Computed values

PBEsol+DMFT gives Fe4CoGa5 (space group P4/mmm) (+2% biaxial strain in the (001) plane) a largest lasting moment of a d shell in the paramagnet of 0.775 μB, a largest instantaneous moment of a d shell of 1.847 μB and a mass enhancement of the quasiparticles of 1.855.

GGA-PBEsol predicts that AgCa2AlTe4 (space group I-42m) has a formation energy of -0.78 eV per atom.

HSE predicts that Nb2VMo (space group P4/mmm) has a lowest optical phonon at the zone centre (negative if imaginary) of 96.55 cm⁻¹.

HSE predicts that BaAg2ZrTeS2Se (space group P1) (remark: doubtful: it includes the strain energy of another functional's geometry) has a formation energy of -1.13 eV per atom.